First-principles data

compound & symmetry & functional & result \\
\hline
C18H18Cl2F4N2Pd & P-1 & r2SCAN+rVV10 & electric field gradient (EFG) Vzz at nitrogen nuclei 3.18 ×10²¹ V/m²; quadrupole asymmetry parameter for nitrogen 0.75; size of the N NMR quadrupolar coupling CQ 1.57 MHz; highest NQR transition frequency for N 1.47 MHz; electric field gradient (EFG) Vzz at chlorine nuclei 18.3 ×10²¹ V/m²; quadrupole asymmetry parameter for chlorine 0.15 \\
Sr₂MgIr₂Ga & Ibam & r2SCAN & Ir–Ga nearest-neighbor distance 2.53 Å; Mg–Ir nearest-neighbor distance 2.67 Å; Sr–Ir nearest-neighbor distance 3.12 Å \\